Calculations on tetragonal MgPt₄PdSb [P4/mmm, No. 123] with HSE yield a N(E) within ~0.2 eV of EF of 0.243 states/eV per atom.